Computed values

Q: What does DD-RSH-CAM give for a Pd_Al center in CuAu-I AlAs2Ga (alloy with ordered site occupancies) (remark: less sure for a partly filled d or f shell)?
A: The trap level E_t − E_v (0/+) is 0.18 eV, the trap depth E_c − E_t (0/+) is 1.84 eV, the trap level E_t − E_v (-/0) is 0.83 eV, the trap depth E_c − E_t (-/0) is 1.18 eV, the trap level E_t − E_v (2-/-) is 1.47 eV and the trap depth E_c − E_t (2-/-) is 0.54 eV.